Within vdW-DF2, SrGa4S7 (space group C2/c) is found to have a formation energy from the elements of -1.05 eV/atom.

Within PET-OMAD-S (machine-learned potential), CuAgCdGeTe4 (space group I-4) is found to have a formation energy from the elements of -0.11 eV/atom.

Cs5CuO2Te (space group P4/mmm) was studied in MACE-MPA-0 (machine-learned potential), where its formation energy from the elements equals -1.10 eV/atom.

Within HSE06 hybrid DFT, KRbCrH5 (space group Pmmm) (remark: not the ground state) is found to have a formation energy from the elements of -0.23 eV/atom.